{"compound": "Sn₂CGe", "space_group": "R3m", "method": "PBE+D3(BJ)", "remark": "doubtful: it includes the strain energy of another functional's geometry", "formation energy per atom [eV atom⁻¹]": 0.63}